At the r2SCAN+rVV10 level, the reaction Ru(EtCp)2 → C14H17Ru* + H* (by C-H scission, on the surface's metal atoms; Ru(EtCp)2 = bis(ethylcyclopentadienyl)ruthenium) at a full inhibitor layer of N,N-dimethylaniline (bound by PhNMe2 → C8H10N* + ½ H2; 2.2 per nm²), less one molecule per cell, on bare TiN(100) (1.78 nm² cell) (remark: not checked against measurements; a higher saddle may lie on the way; an unconfirmed saddle; its electronic state is in doubt) shows a transition-state energy relative to the separated reactants of 1.22 eV, a reaction barrier from the adsorbed state of 2.58 eV and an inhibitor-induced shift in transition-state energy (inhibited minus uninhibited surface, each at its best site) of 0.89 eV.
According to ωB97M-V//r2SCAN+rVV10, the reaction Ru(tmm)(CO)3 → Ru(tmm)(CO)2* + CO (Ru(tmm)(CO)3 = tricarbonyl(trimethylenemethane)ruthenium) at a full inhibitor layer of pivalic acid (bound by tBuCOOH + OH* → C5H9O2* + H2O; 0.7 per nm²) on SiOCH model surface of methylated a-SiO₂ (2.8 Si-CH₃/nm², 1.4 OH/nm²) (1.45 nm² supercell) (remark: not checked against measurements; a spectator ligand has slipped on or left its metal; from a constrained structure, not a true saddle; one patch of a glass that a learned potential made; the constraint may raise the top; the slab may have a lower form; the true top may be higher) has a transition-state energy relative to the separated reactants of 1.49 eV, a reaction barrier from the adsorbed state of 2.07 eV and an inhibitor-induced shift in transition-state energy (inhibited minus uninhibited surface, each at its best site) of 0.37 eV.
At the r2SCAN+rVV10 level, the reaction Si-O + CH3OH → Si-OCH3 + H-O of one molecule with one Si-O bond in methyl-terminated OSG (SiCOH) with Me/Si ≈ 0.67 (Si₂₇C₁₈O₄₅H₅₄ cell) (mean value for 3 representative bonds) (remark: barely checked against measurements; the glass is a bond-switching model; probably about 0.2 eV too low, to judge by coupled cluster on molecules) shows a ΔE‡ (relative to the separated gas molecule and glass) of 1.29 eV and a reaction barrier measured from the molecule's most stable state beside the bond of 1.79 eV.
According to r2SCAN+rVV10, the reaction O-H* + Ru(EtCp)2 → O-Ru(EtCp)* + EtCpH (Ru(EtCp)2 = bis(ethylcyclopentadienyl)ruthenium) on amorphous HfO2 with 6.7 OH per nm² (1.19 nm² cell) (remark: this method missed its lab check on barriers; one patch of a glass that a learned potential made) has a transition-state energy relative to the separated reactants of 0.67 eV.
According to optB88-vdW//r2SCAN+rVV10, the reaction RuO4 → RuO3* + O* at a full inhibitor layer of pyridine (bound by pyridine → pyridine*; 2.5 per nm²), less one molecule per cell, on Ru (0001), bare (1.57 nm² supercell) (remark: not checked against measurements; from a constrained structure, not a true saddle; its electronic state is in doubt) has a transition-state energy relative to the separated reactants of -4.90 eV and an inhibitor-induced shift in transition-state energy (inhibited minus uninhibited surface, each at its best site) of -0.34 eV.
According to optB88-vdW//r2SCAN+rVV10, the reaction Mo(MeCp)(CO)2(NO) → Mo(MeCp)(CO)(NO)* + CO (Mo(MeCp)(CO)2(NO) = dicarbonyl(methylcyclopentadienyl)(nitrosyl)molybdenum) at a full inhibitor layer of acetylacetone (enol) (bound by Hacac + NH2* → C5H7O2* + NH3; 3.4 per nm²), less one molecule per cell, on a-Si₃N₄ surface bearing 4.3 NH₂ groups and 4.3 NH groups per nm² (1.16 nm² supercell) (remark: not checked against measurements; an unconfirmed saddle; its edge-sharing tetrahedra may be unusually reactive; one patch of a glass that a learned potential made; the slab has a lower form) has a transition-state energy relative to the separated reactants of 1.37 eV, a reaction barrier from the adsorbed state of 2.40 eV and an inhibitor-induced shift in transition-state energy (inhibited minus uninhibited surface, each at its best site) of 1.10 eV.
At the r2SCAN on r2SCAN+rVV10 geometries level, the reaction Si-N + NH3 → Si-NH2 + H-N of one molecule with one Si-N bond in amorphous SiOCN (hydrogen content 11 at.%, cell composition Si₄₀O₄₀N₁₈C₁₀H₁₄) (one representative 1.77 Å bond, attacked Si coordinated by 1 O and 3 N, leaving N by 3 Si at 119° and 122° to that bond) (remark: barely checked against measurements; the glass is a bond-switching model; probably about 0.2 eV too low, to judge by coupled cluster on molecules; the highest of 2 saddles) shows a ΔE‡ (relative to the separated gas molecule and glass) of 2.87 eV and a reaction barrier measured from the molecule's most stable state beside the bond of 3.14 eV.
At the optB88-vdW//r2SCAN+rVV10 level, the reaction [C2H3O2]* + Ru(tmm)(CO)3 → [C2H3O2]Ru(tmm)(CO)2* + CO (Ru(tmm)(CO)3 = tricarbonyl(trimethylenemethane)ruthenium) at a full inhibitor layer of acetic acid (bound by AcOH + OH* → C2H3O2* + H2O; 5.7 per nm²), less one molecule per cell, on wurtzite CoO(0001) with 5.7 bridging OH per nm² (a model of cobalt's native oxide) (1.40 nm² cell) (remark: not checked against measurements; an unconfirmed saddle; this method nearly closes the oxide's gap) shows a transition-state energy relative to the separated reactants of 1.96 eV and a reaction barrier from the adsorbed state of 2.83 eV.